Computed values

Q: What does GGA-PBEsol give for Rh$_{5}$FeMg$_{4}$(101) surface (P4/mmm) (thickness t = 12.0 Å) (remark: doubtful)?
A: The net magnetic moment is 0.4 μB/atom.

Task: estimate the HISS result for M-gadolinium niobate(010) surface (thickness t = 5.5 Å).
Answer: net magnetic moment 1.2 μB/atom